Computed values

SrGeCl6 in Fm-3m by DFT-PBEsol → shear modulus (Hill average) 8.28 GPa, Young's modulus (Hill average) 22.42 GPa, elastic constant C11 66.12 GPa, elastic constant C12 5.47 GPa, elastic constant C44 2.01 GPa
Pt4CoFe in P2_1/m by EAM (force field) → shear modulus (Hill average) 70.61 GPa, Young's modulus (Hill average) 194.3 GPa, Poisson's ratio (Hill average) 0.376, longitudinal speed of sound in a polycrystal 4.403 km/s, transverse speed of sound in a polycrystal 1.965 km/s, elastic Debye temperature 276.9 K